DFT results

When SbSeTe (C2/m, monoclinic) is calculated with PET-MAD-S 1.6 (machine-learned potential), the highest Gamma-point phonon wavenumber of the calculated cell is 218.5 1/cm.
We ran PET-OMat-S (machine-learned potential) on Al₄AsAu₃BaSr (Pmm2, orthorhombic) (1 + 1 superlattice) and found that its highest Gamma-point phonon wavenumber of the calculated cell is 286.0 1/cm.
When CCa₃Mg (Pm3̄m, cubic) is calculated with GGA-PBEsol, the highest Gamma-point phonon wavenumber of the calculated cell is 285.5 1/cm, the isotropic Poisson ratio (VRH) is 0.288, the longitudinal sound speed in the polycrystalline material is 5.783 km/s, the speed of sound (shear waves, polycrystal) is 3.153 km/s and the Debye temperature Θ_D from the average sound velocity is 350.6 K.
When GeSbTi₆ (Amm2, orthorhombic) (1 + 1 superlattice) is calculated with PET-OMat-S (machine-learned potential), the highest Gamma-point phonon wavenumber of the calculated cell is 285.2 1/cm.
We ran MACE-MPA-0 (machine-learned potential) on Pb₃SSeSnTe₂ (Cm, monoclinic) (1 + 1 superlattice) and found that its highest Gamma-point phonon wavenumber of the calculated cell is 162.1 1/cm.
We ran GGA-PBEsol on MgNi₄Zr (F4̄3m, cubic) and found that its highest Gamma-point phonon wavenumber of the calculated cell is 360.4 1/cm, its isotropic Poisson ratio (VRH) is 0.296, its longitudinal sound speed in the polycrystalline material is 6.073 km/s, its speed of sound (shear waves, polycrystal) is 3.267 km/s and its Debye temperature Θ_D from the average sound velocity is 462.4 K.
When Cu₂HgS₂SbSe₂ (Fmm2, orthorhombic) (1 + 1 superlattice) is calculated with PET-MAD-S 1.6 (machine-learned potential), the highest Gamma-point phonon wavenumber of the calculated cell is 282.7 1/cm.
We ran MACE-MPA-0 (machine-learned potential) on AgCuAuI2Br2 (C2) (1 + 1 superlattice) and found that its highest Gamma-point phonon wavenumber of the calculated cell is 159.6 1/cm.
We ran PET-OMat-S (machine-learned potential) on GeNdRe (P4/nmm, tetragonal) and found that its highest Gamma-point phonon wavenumber of the calculated cell is 219.6 1/cm.
We ran MACE-MPA-0 (machine-learned potential) on KAuAl2O4 (P-6m2) (1 + 1 superlattice) and found that its highest Gamma-point phonon wavenumber of the calculated cell is 641.2 1/cm.
When NiGe₂ (nickel digermanide) (Fm3̄m, cubic) is calculated with HISS, the highest Gamma-point phonon wavenumber of the calculated cell is 215.7 1/cm, the isotropic Poisson ratio (VRH) is 0.362, the longitudinal sound speed in the polycrystalline material is 4.892 km/s, the speed of sound (shear waves, polycrystal) is 2.272 km/s and the Debye temperature Θ_D from the average sound velocity is 309.1 K.
When Ag₄BaPd₂Sr (Amm2, orthorhombic) (1 + 1 superlattice) is calculated with PET-OMAD-S (machine-learned potential), the highest Gamma-point phonon wavenumber of the calculated cell is 162.2 1/cm.
When AgC₄CuN₆ (C2/m, monoclinic) (1 + 1 superlattice) is calculated with SevenNet-0+D3(BJ) (machine-learned potential) (remark: doubtful: it relaxed to a cell whose proportions differ from the given one's by over 8%), the highest Gamma-point phonon wavenumber of the calculated cell is 2360 1/cm.
We ran PET-OMat-S (machine-learned potential) on ScCu2Ag2Sn (Imm2) (1 + 1 superlattice) and found that its highest Gamma-point phonon wavenumber of the calculated cell is 263.1 1/cm.
We ran GGA-PBEsol on BiSbSe₂Te₂ (Cm, monoclinic) (1 + 1 superlattice) and found that its highest Gamma-point phonon wavenumber of the calculated cell is 199.2 1/cm.
We ran SevenNet-0 (machine-learned potential) on AlScTe₃ (Imm2, orthorhombic) (1 + 1 superlattice) and found that its highest Gamma-point phonon wavenumber of the calculated cell is 342.8 1/cm.
We ran PET-OMat-S (machine-learned potential) on AlGaTe₃ (Imm2, orthorhombic) (1 + 1 superlattice) and found that its highest Gamma-point phonon wavenumber of the calculated cell is 363.5 1/cm.
When InNb₂O₈Sc (P2, monoclinic) (1 + 1 superlattice) is calculated with SevenNet-0 (machine-learned potential), the highest Gamma-point phonon wavenumber of the calculated cell is 768.1 1/cm.
We ran r²SCAN on Gd2VAsO8 (I-4m2) (1 + 1 superlattice) and found that its highest Gamma-point phonon wavenumber of the calculated cell is 899.3 1/cm and its maximum local spin moment is 6.754 Bohr magnetons.
We ran PET-OMat-S (machine-learned potential) on LiNaTaNbSe6 (Cm) (1 + 1 superlattice) and found that its highest Gamma-point phonon wavenumber of the calculated cell is 333.8 1/cm.
We ran GGA-PBEsol on NY₃Zn (Pm3̄m, cubic) and found that its highest Gamma-point phonon wavenumber of the calculated cell is 403.0 1/cm, its isotropic Poisson ratio (VRH) is 0.215, its longitudinal sound speed in the polycrystalline material is 5.599 km/s, its speed of sound (shear waves, polycrystal) is 3.373 km/s and its Debye temperature Θ_D from the average sound velocity is 402.8 K.
When Au₂Ga (Pnma, orthorhombic) is calculated with PET-OMat-S (machine-learned potential), the highest Gamma-point phonon wavenumber of the calculated cell is 178.5 1/cm.
When Rb2CuP (Cmcm) is calculated with PET-OMAD-S (machine-learned potential), the highest Gamma-point phonon wavenumber of the calculated cell is 342.8 1/cm.
When AgAuGa2S4 (I-4) (1 + 1 superlattice) is calculated with PET-MAD-S 1.6 (machine-learned potential), the highest Gamma-point phonon wavenumber of the calculated cell is 349.2 1/cm.
When Cu₂NbTi₃ (P4/mmm, tetragonal) is calculated with GGA-PBEsol, the highest Gamma-point phonon wavenumber of the calculated cell is 257.4 1/cm.
We ran PET-OMAD-S+D3(BJ) (machine-learned potential) on GeHgSe (Pmmn, orthorhombic) and found that its highest Gamma-point phonon wavenumber of the calculated cell is 191.5 1/cm.
We ran r2SCAN+D3(BJ) on As₂CCsK (Cm, monoclinic) (1 + 1 superlattice) and found that its highest Gamma-point phonon wavenumber of the calculated cell is 1126 1/cm.
When CsRbH2Te2 (Pm) (1 + 1 superlattice) is calculated with SevenNet-0 (machine-learned potential), the highest Gamma-point phonon wavenumber of the calculated cell is 1816 1/cm.
We ran vdW-DF2 on Mg₃Se₄Zn (P4̄3m, cubic) and found that its highest Gamma-point phonon wavenumber of the calculated cell is 290.8 1/cm, its median ħω of optical transitions is 5.390 eV, its isotropic Poisson ratio (VRH) is 0.309, its longitudinal sound speed in the polycrystalline material is 4.465 km/s, its speed of sound (shear waves, polycrystal) is 2.347 km/s and its Debye temperature Θ_D from the average sound velocity is 259.7 K.
We ran PET-OMat-S (machine-learned potential) on AgInSSe (R3m, rhombohedral) (1 + 1 superlattice) and found that its highest Gamma-point phonon wavenumber of the calculated cell is 210.2 1/cm.